Calculated properties

formula & method & remark & result \\
\hline
a-HfO2-TiO2-ZrO2 (15 mol% TiO2 and 12 mol% ZrO2, balance HfO2) & r²SCAN with HSE06's shift & a learned potential made the glass & calculated Tauc optical gap 4.40 eV; refractive index at a wavelength of 633 nm 2.156 \\
W73Si27 metallic glass & r²SCAN & a learned potential made the glass & mass density 15.41 g cm⁻³; mean coordination 12.3; average bond distance 2.800 Å; per-atom formation energy 0.167 eV/atom \\
amorphous Hf49Ba30Ti13Al8 oxide & r²SCAN & a learned potential made the glass & ε(0) 15.0 \\
amorphous Si60Li20P20 oxide & r²SCAN+rVV10 & a learned potential made the glass & mass density 2.311 g cm⁻³; Young's modulus 61.9 GPa; cation coordination number (mean) 3.96; average bond distance 1.671 Å; per-atom formation energy -2.75 eV/atom \\
a-SnO2-ZnO-WO3 (molar ratio 57:35:8) & r²SCAN with HSE06's shift & a learned potential made the glass & calculated Tauc optical gap 2.83 eV; refractive index at a wavelength of 633 nm 2.064 \\
a-Hf0.7La0.23Al0.07O0.87N0.65 & r²SCAN & a learned potential made the glass & ε(0) 23.0 \\
amorphous Co38Fe31B17Al14 & r²SCAN & a learned potential made the glass & mass density 7.038 g cm⁻³; mean coordination 12.3; average bond distance 2.481 Å; per-atom formation energy -0.0477 eV/atom \\
a-In2O3-SnO2-Ga2O3 (34.1 mol% In2O3 and 17.4 mol% Ga2O3, balance SnO2) & r²SCAN & a learned potential made the glass & ε(0) 14.1 \\
a-Hf0.63Al0.37O0.78N0.69 & r²SCAN with HSE06's shift & a learned potential made the glass & calculated Tauc optical gap 3.57 eV; refractive index at a wavelength of 633 nm 2.271 \\
amorphous Hf48Ba40Ti12 oxide & r²SCAN+rVV10 & a learned potential made the glass & mass density 6.860 g cm⁻³; Young's modulus 77.2 GPa; cation coordination number (mean) 6.38; average bond distance 2.392 Å; per-atom formation energy -3.52 eV/atom \\
a-In2O3-SnO2-WO3 (molar ratio 25:50:25) & r²SCAN+rVV10 & a learned potential made the glass & mass density 6.697 g cm⁻³; Young's modulus 102 GPa; cation coordination number (mean) 5.69; average bond distance 2.063 Å; per-atom formation energy -1.89 eV/atom \\
a-SiO2-CaO-GeO2 (molar ratio 50:25:25) & r²SCAN+rVV10 & a learned potential made the glass & mass density 3.009 g cm⁻³; Young's modulus 63.7 GPa; cation coordination number (mean) 4.58; average bond distance 1.912 Å; per-atom formation energy -2.74 eV/atom \\
a-HfO2-Ta2O5 (molar ratio 85.7:14.3) & r²SCAN & a learned potential made the glass & ε(0) 19.4 \\
a-Si79C16O5 (mass density 2.169 g cm⁻³) & r²SCAN+rVV10 & a learned potential made the glass & Young's modulus 106 GPa; average bond distance 2.207 Å; per-atom formation energy 0.124 eV/atom; pressure (−Tr(σ)/3) -4.6 GPa \\
a-In2O3-SnO2-GeO2 (molar ratio 63.9:27.9:8.2) & r²SCAN & a learned potential made the glass & ε(0) 15.0 \\
a-SiO2-Al2O3-ZnO (molar ratio 83.6:5.8:10.6) & r²SCAN+rVV10 & a learned potential made the glass & mass density 2.483 g cm⁻³; Young's modulus 65.8 GPa; cation coordination number (mean) 4.00; average bond distance 1.671 Å; per-atom formation energy -2.87 eV/atom \\
amorphous Al43Si31La26 oxide & r²SCAN with HSE06's shift & a learned potential made the glass & refractive index at a wavelength of 633 nm 1.738 \\
amorphous Sn45Zn28Ga19In8 oxide & r²SCAN & a learned potential made the glass & ε(0) 14.5 \\
a-SiO2-B2O3-P2O5 (molar ratio 81:11.9:7.1) & r²SCAN+rVV10 & a learned potential made the glass & mass density 2.218 g cm⁻³; Young's modulus 62.6 GPa; cation coordination number (mean) 3.83; average bond distance 1.572 Å; per-atom formation energy -2.79 eV/atom \\
amorphous Al62Sr38 oxide & r²SCAN+rVV10 & a learned potential made the glass & mass density 3.574 g cm⁻³; Young's modulus 82.2 GPa; cation coordination number (mean) 5.03; average bond distance 2.175 Å; per-atom formation energy -3.25 eV/atom \\
amorphous In51Si28Ga21 oxide & r²SCAN & a learned potential made the glass & ε(0) 10.9 \\
a-ZnO-Ga2O3-MgO (molar ratio 65.9:13.6:20.5) & r²SCAN+rVV10 & a learned potential made the glass & mass density 5.016 g cm⁻³; Young's modulus 98.0 GPa; cation coordination number (mean) 4.28; average bond distance 1.963 Å; per-atom formation energy -1.89 eV/atom \\
a-La0.39Hf0.33Zr0.28O0.85N0.64 & r²SCAN with HSE06's shift & a learned potential made the glass & calculated Tauc optical gap 3.06 eV; refractive index at a wavelength of 633 nm 2.406 \\
amorphous La41Y28Si17Hf14 oxide & r²SCAN & a learned potential made the glass & ε(0) 19.0 \\
amorphous GeO2-doped HfO2 (7 mol% GeO2) & r²SCAN+rVV10 & a learned potential made the glass & mass density 8.997 g cm⁻³; Young's modulus 133 GPa; cation coordination number (mean) 6.16; average bond distance 2.086 Å; per-atom formation energy -3.58 eV/atom \\
a-ZrO2-La2O3-HfO2 (molar ratio 58.9:22.7:18.4) & r²SCAN with HSE06's shift & a learned potential made the glass & calculated Tauc optical gap 5.24 eV; refractive index at a wavelength of 633 nm 2.108 \\
a-Se64Ge15Te14As7 & r²SCAN+rVV10 & a learned potential made the glass & mass density 4.449 g cm⁻³; Young's modulus 15.0 GPa; mean coordination 2.38; average bond distance 2.436 Å; per-atom formation energy -0.0717 eV/atom \\
a-ZnO-In2O3-GeO2 (molar ratio 52.8:25.8:21.4) & r²SCAN with HSE06's shift & a learned potential made the glass & refractive index at a wavelength of 633 nm 2.029 \\
amorphous ZrO2-doped TeO2 (13 mol% ZrO2) & r²SCAN+rVV10 & a learned potential made the glass & mass density 5.430 g cm⁻³; Young's modulus 44.9 GPa; cation coordination number (mean) 4.28; average bond distance 1.993 Å; per-atom formation energy -1.42 eV/atom \\
a-Hf0.58La0.28Si0.08Ba0.06O1.45N0.24 & r²SCAN & a learned potential made the glass & ε(0) 20.7 \\
a-Se56Sb26Ge18 & r²SCAN & a learned potential made the glass & ε(0) 19.9 \\
a-As50Se38Sb12 & r²SCAN with HSE06's shift & a learned potential made the glass & refractive index at a wavelength of 1550 nm 3.417 \\